{"formula": "hcp-Ru STGB (11-21)[1-100] with Cl solute", "case": "substituting on the most open Ru site, one solute atom per 0.84 nm²", "xc": "DFT (r2SCAN)", "remark": "this method missed its lab check", "solute segregation energy, referenced to a substitutional site in bulk Ru (negative values favour segregation) [eV]": -1.04}